DFT results

1. In-Ga-Zn oxide (amorphous, 5:1:6 metal atomic ratio), Zn atom (bonded to 4 O; 2.88 Å from the defect) at interstitial H (charge +1; as a hydroxyl; nearest metals Ga at 2.4 Å, In at 2.6 Å, Zn at 2.9 Å, In at 3.1 Å and In at 3.2 Å): r2SCAN meta-GGA (remark: such values missed their lab check; a learned potential made the glass) electric quadrupole interaction constant C_Q(⁶⁷Zn) -13.6 MHz, electric-field-gradient (EFG) asymmetry η 0.74
2. bare anatase TiO2(101), ordered monolayer of the thiol C6HF5S (R-SH → RS* + H*, R = pentafluorophenyl, H* on a surface anion), 2.07 molecules per nm², 2 per cell: optB88-vdW on rev-vdW-DF2 geometries (remark: this kind of calculation missed its lab check; such changes were mostly too negative) vacuum level shift ΔE_vac on coating, excluding band bending 0.39 eV
3. gas-phase H2O activation by RuCl4 through oxidative addition to yield RuH(OH)Cl4: PBE0-D3(BJ)//ωB97X-D3(BJ) (ωB97X-V for some structures) (remark: the same calculation in ωB97M-V missed its lab check on transition metals' reaction enthalpies; a ground state's spin is unsure; a structure keeps a stray imaginary mode; spin-contaminated; a species has a lower, rearranged form; the path may end in a higher isomer of the product) ΔH of reaction at 298 K 242.8 kJ/mol
4. clean (111) surface of palladium, O atom (in C5MoO5; bonded to C; O-C 1.14 Å) of reacted Mo(CO)6 (split into C5MoO5 (on Pd) and CO (on Pd)), adsorbed at an areal density of 0.95/nm²: r2SCAN on r2SCAN+rVV10 geometries (remark: other products may be lower; a charge-transfer final state, so the main line may lie higher) final-state partial charge on O from Bader analysis, including the charge of the core hole -0.71 e, adsorbate Bader electron gain in the core-hole state (overstates charge transfer) 0.91
5. Ru(acac)3 adsorbed on Al/Ru-terminated RuAl(110), acac: acetylacetonate: detailed balance with unit sticking on r2SCAN+rVV10//rev-vdW-DF2 (remark: the same calculation in rev-vdW-DF2 missed its lab check on binding energies; the slab's lower magnetic state isn't used) base-10 logarithm of the desorption rate constant in s⁻¹ at 200 °C -24.6, base-10 logarithm of the desorption rate constant in s⁻¹ at 300 °C -16.4, base-10 logarithm of the desorption rate constant in s⁻¹ at 400 °C -10.6
6. Ru(dmbd)(CO)3 adsorbed on Ru(0001) precovered with 3.8 CO per nm², 1.59 nm² cell, dmbd: 2,3-dimethylbutadiene: rev-vdW-DF2 (remark: a ligand is bound by another atom than usual; an adsorbed state may be short-lived) shortest bond from adsorbate Ru to surface Ru 2.58 angstrom, shortest C–Ru bond length between adsorbate and surface 1.96 angstrom, shortest H–Ru bond length between adsorbate and surface 1.99 angstrom, longest intra-adsorbate Ru-C bond length 2.53 angstrom, longest C-C bond length in the adsorbate 1.51 angstrom, carbon–hydrogen bond length in the adsorbate 1.15 angstrom
7. monoclinic zirconium(IV) oxide (No. 14), yttrium incorporated on the zirconium sublattice next to carbon incorporated on the oxygen sublattice, charge +2, spin 1/2, on the O site with 3 Zr at a mean 2.09 Å, about C1 symmetry, nucleus: Zr with 7 O at 2.10 to 2.23 Å, 2.93 Å from the atom with the most spin: r2SCAN on HSE06 geometries e²qQ/h (⁹¹Zr) 21.0 MHz, spin density integrated over the atom's Voronoi cell 0.012 electrons
8. third transition state of the Al-P cleavage reaction in the aqueous etching of AlP by H3PO4 (modeled with the Al(OH)2(H2O)-PH2 cluster), 3 further explicit waters, etchant at 1 mol/L, a path on which the metal first binds the new group; at this point: H transfer: ωB97M-V/SMD//B3LYP-D4 Al–P(leaving group) Wiberg bond index 0.58, q_IAO(central Al) 1.31 e, IAO charge q(P) of the leaving atom -0.16 e